Calculated properties

Si(CH3)3(OC(CH3)(CHC(CH3)(O))) adsorbed on Mo(110) by optB88-vdW//rev-vdW-DF2 (remark: the same calculation in rev-vdW-DF2 missed its lab check on binding energies) => harmonic free energy of adsorption at 10 Pa (200 °C) -1.78 eV, harmonic free energy of adsorption at 10 Pa (300 °C) -1.43 eV, harmonic free energy of adsorption at 10 Pa (400 °C) -1.08 eV
AlCpCl2 adsorbed on Al/Co-terminated CoAl(110) by RPBE//rev-vdW-DF2 (remark: the same calculation in rev-vdW-DF2 missed its lab check on binding energies) => harmonic free energy of adsorption at 10 Pa (200 °C) 0.15 eV, harmonic free energy of adsorption at 10 Pa (300 °C) 0.45 eV, harmonic free energy of adsorption at 10 Pa (400 °C) 0.76 eV
Al(CH3CH(CH2)CH3)Cl2/Al3Ti(110) (Al-terminated) by rev-vdW-DF2 (remark: this method missed its lab check on binding energies) => harmonic free energy of adsorption at 10 Pa (200 °C) -0.53 eV, harmonic free energy of adsorption at 10 Pa (300 °C) -0.25 eV, harmonic free energy of adsorption at 10 Pa (400 °C) 0.02 eV
CH3NCH2 adsorbed on Si-terminated Mo3Si(110) by optB88-vdW//rev-vdW-DF2 (remark: the same calculation in rev-vdW-DF2 missed its lab check on binding energies) => harmonic free energy of adsorption at 10 Pa (200 °C) -0.27 eV, harmonic free energy of adsorption at 10 Pa (300 °C) 0.01 eV, harmonic free energy of adsorption at 10 Pa (400 °C) 0.29 eV
SiH2I2 on the silicon-terminated PtSi(011) surface, Miller index referred to axes b < a < c by optB88-vdW//rev-vdW-DF2 (remark: the same calculation in rev-vdW-DF2 missed its lab check on binding energies) => harmonic free energy of adsorption at 10 Pa (200 °C) 0.62 eV, harmonic free energy of adsorption at 10 Pa (300 °C) 0.87 eV, harmonic free energy of adsorption at 10 Pa (400 °C) 1.12 eV
CH3CH(CH3)NH2 adsorbed on Ni/Si-terminated NiSi(111) by r²SCAN+rVV10//rev-vdW-DF2 (remark: the same calculation in rev-vdW-DF2 missed its lab check on binding energies) => harmonic free energy of adsorption at 10 Pa (200 °C) -0.48 eV, harmonic free energy of adsorption at 10 Pa (300 °C) -0.22 eV, harmonic free energy of adsorption at 10 Pa (400 °C) 0.03 eV
CH2CCH2 adsorbed on the Ir (211) facet by r²SCAN+rVV10//rev-vdW-DF2 (remark: the same calculation in rev-vdW-DF2 missed its lab check on binding energies) => harmonic free energy of adsorption at 10 Pa (200 °C) -1.97 eV, harmonic free energy of adsorption at 10 Pa (300 °C) -1.69 eV, harmonic free energy of adsorption at 10 Pa (400 °C) -1.41 eV
SiClI3 on Si-terminated NbSi2(10-12) by rev-vdW-DF2 (remark: this method missed its lab check on binding energies) => harmonic free energy of adsorption at 10 Pa (200 °C) 0.50 eV, harmonic free energy of adsorption at 10 Pa (300 °C) 0.77 eV, harmonic free energy of adsorption at 10 Pa (400 °C) 1.03 eV
CH3Cl adsorbed on Si-terminated CoSi2(111) by r²SCAN+rVV10//rev-vdW-DF2 (remark: the same calculation in rev-vdW-DF2 missed its lab check on binding energies) => harmonic free energy of adsorption at 10 Pa (200 °C) 0.70 eV, harmonic free energy of adsorption at 10 Pa (300 °C) 0.90 eV, harmonic free energy of adsorption at 10 Pa (400 °C) 1.09 eV
SiBr2/MoSi2(10-11) (hexagonal phase, Si termination) by rev-vdW-DF2 (remark: this method missed its lab check on binding energies; some starts fell apart, so it may be short-lived) => harmonic free energy of adsorption at 10 Pa (200 °C) -1.10 eV, harmonic free energy of adsorption at 10 Pa (300 °C) -0.84 eV, harmonic free energy of adsorption at 10 Pa (400 °C) -0.57 eV
HF on Si-terminated TaSi2(10-12) by rev-vdW-DF2 (remark: this method missed its lab check on binding energies) => harmonic free energy of adsorption at 10 Pa (200 °C) 0.70 eV, harmonic free energy of adsorption at 10 Pa (300 °C) 0.88 eV, harmonic free energy of adsorption at 10 Pa (400 °C) 1.06 eV
NH3/θ-CuAl2(001) (Al-terminated) by rev-vdW-DF2 (remark: this method missed its lab check on binding energies) => harmonic free energy of adsorption at 10 Pa (200 °C) 0.23 eV, harmonic free energy of adsorption at 10 Pa (300 °C) 0.45 eV, harmonic free energy of adsorption at 10 Pa (400 °C) 0.66 eV
Al(hfac)(CH3)2 adsorbed on Rh(111), hfac: hexafluoroacetylacetonate by rev-vdW-DF2 (remark: this method missed its lab check on binding energies; a bond is so stretched that an adsorbate may be little more than its pieces; some starts fell apart, so it may be short-lived) => harmonic free energy of adsorption at 10 Pa (200 °C) -1.03 eV, harmonic free energy of adsorption at 10 Pa (300 °C) -0.68 eV, harmonic free energy of adsorption at 10 Pa (400 °C) -0.35 eV
CoCp(CO)2 adsorbed on Co/Si-terminated CoSi(100) by RPBE//rev-vdW-DF2 (remark: the same calculation in rev-vdW-DF2 missed its lab check on binding energies) => harmonic free energy of adsorption at 10 Pa (200 °C) 0.63 eV, harmonic free energy of adsorption at 10 Pa (300 °C) 0.92 eV, harmonic free energy of adsorption at 10 Pa (400 °C) 1.20 eV
chd adsorbed on Si-terminated Mo5Si3(110), chd: 1,3-cyclohexadiene by r²SCAN+rVV10//rev-vdW-DF2 (remark: the same calculation in rev-vdW-DF2 missed its lab check on binding energies) => harmonic free energy of adsorption at 10 Pa (200 °C) -0.60 eV, harmonic free energy of adsorption at 10 Pa (300 °C) -0.31 eV, harmonic free energy of adsorption at 10 Pa (400 °C) -0.02 eV
Br atom adsorbed on the W(110) surface by r²SCAN+rVV10//rev-vdW-DF2 (remark: the same calculation in rev-vdW-DF2 missed its lab check on binding energies) => harmonic free energy of adsorption at 10 Pa (200 °C) -3.10 eV, harmonic free energy of adsorption at 10 Pa (300 °C) -2.90 eV, harmonic free energy of adsorption at 10 Pa (400 °C) -2.69 eV